According to transition-state theory on rev-vdW-DF2//r²SCAN+rVV10, H2 adsorbed on OH-terminated amorphous Al2O3 (7.2 OH per nm²) carrying O-Ru(C5H5)* formed via O-H* + RuCp2 → O-Ru(C5H5)* + CpH (1.11 nm² supercell, gas pressure 10 Pa) (remark: not checked against measurements; a bond of the adsorbed molecule is much longer than in the gas; one patch of a glass that a learned potential made; the slab has a lower form) has a log10(θ) at adsorption-desorption equilibrium for the intact molecule, 250 °C, reactions ignored of -10.0. At the transition-state theory on rev-vdW-DF2//r²SCAN+rVV10 level, the reaction Mo(cht)(CO)3 → Mo(cht)(CO)2* + CO (Mo(cht)(CO)3 = tricarbonyl(cycloheptatriene)molybdenum) on amorphous WO3 with 4.1 OH per nm² (a model of tungsten's native oxide) (1.46 nm² cell, gas at 10 Pa) (remark: this method missed its lab check on sticking probabilities; a structure isn't fully relaxed; one patch of a glass that a learned potential made; the path was followed in a higher electronic state) shows a log₁₀ of the net reaction rate per surface site (s⁻¹) at 150 °C, side reactions ignored of -12.8, a log₁₀ of the net reaction rate per surface site (s⁻¹) at 250 °C, side reactions ignored of -10.5, a log₁₀ of the net reaction rate per surface site (s⁻¹) at 350 °C, side reactions ignored of -8.9 and a log₁₀ of the net reaction rate per surface site (s⁻¹) at 450 °C, side reactions ignored of -7.7. At the optB88-vdW//r²SCAN+rVV10 level, the reaction Si3H8 → SiH(SiH3)2* + H* on amorphous HfO2 surface with an OH density of 6.7 nm⁻² (1.19 nm² periodic slab model) (remark: r2SCAN+rVV10 missed its lab check on barriers; one patch of a glass that a learned potential made) shows a ΔE‡ (from the adsorbed state) of 1.20 eV and an ETS relative to the separated reactants of 0.32 eV. According to r²SCAN+rVV10, the reaction Ru(tmm)(CO)3 → C7H5O3Ru* + H* (by C-H scission; Ru(tmm)(CO)3 = tricarbonyl(trimethylenemethane)ruthenium) on bare (100) face of copper (1.01 nm² periodic slab model) (remark: this method missed its lab check on barriers; the adsorbed molecule has a nearly broken bond) has a ΔE‡ (from the adsorbed state) of 1.67 eV. According to r²SCAN+rVV10, the reaction O-H* + HfCp(NMe2)3 → O-Hf(NMe2)3* + CpH (HfCp(NMe2)3 = (cyclopentadienyl)tris(dimethylamido)hafnium) on (2×1)-reconstructed Si(100) with each dimer capped by one OH and one H (OH groups all on the same side of the row) (1.18 nm² periodic slab model) (remark: this method missed its lab check on barriers; a higher saddle may lie on the way; a lower path may exist) has a ΔE‡ (from the adsorbed state) of 1.02 eV and an ETS relative to the separated reactants of 0.03 eV. According to transition-state theory on rev-vdW-DF2//r²SCAN+rVV10, the reaction AlH3(NMe3) → AlH3* + NMe3 (AlH3(NMe3) = trihydrido(trimethylamine)aluminium) at a full inhibitor layer of (dimethylamino)trimethylsilane (bound by SiMe3(NMe2) + H* → SiC3H9* + C2H7N; 2.8 per nm²), less one molecule per cell, on amorphous SiO2 surface with an OH density of 4.1 nm⁻² (1.45 nm² supercell, gas pressure 10 Pa) (remark: not checked against measurements; from a constrained structure, not a true saddle; one patch of a glass that a learned potential made; the products lie above the transition state; the slab has a lower form; with estimated vibrations) has an Arrhenius activation energy Ea with the adsorbed state as initial state, T = 250 °C of 0.50 eV, a base-10 logarithm of the unimolecular rate constant from the adsorbed state in s⁻¹ at 250 °C of 7.9 and a log10 of the reaction probability per impingement at T = 250 °C of -4.8. According to transition-state theory on r²SCAN+rVV10, H2 adsorbed on a full inhibitor layer of trimethylamine (bound by NMe3 → C3H8N* + ½ H2; 3.3 per nm²) on bare (110) face of molybdenum (1.54 nm² periodic slab model) (remark: this method missed its lab check on layers' densities and losses) has an Arrhenius activation energy Ea,des for desorption of the intact molecule, T = 250 °C of 0.01 eV, a log₁₀ of the Arrhenius prefactor for desorption of the intact molecule, in s⁻¹, at 250 °C of 13.0, a log10(k_des/s⁻¹) for molecular desorption at 150 °C of 12.8, a log10(k_des/s⁻¹) for molecular desorption at 250 °C of 12.8, a log10(k_des/s⁻¹) for molecular desorption at 350 °C of 12.8 and a log10(k_des/s⁻¹) for molecular desorption at 450 °C of 12.8. At the HSE06-D3(BJ)//r²SCAN+rVV10 level, the reaction Ru(PhEt)* + H2 → Ru(PhEt)(H2) (which leaves the surface, with the co-reactant's H-H bond parted) on amorphous Si3N4 with 4.3 NH2 and 4.3 NH per nm², carrying the product of Ru(PhEt)(Et-chd) → Ru(PhEt)* + Et-chd (1.16 nm² cell) (remark: not checked against measurements; its edge-sharing tetrahedra may be unusually reactive; one patch of a glass that a learned potential made; the precursor's own reaction is doubtful; the reference surface relaxed to a lower form; the slab has a lower form; the surface rearranged as it relaxed) shows a ΔE_rxn (separated reactants → adsorbed products) of -0.31 eV.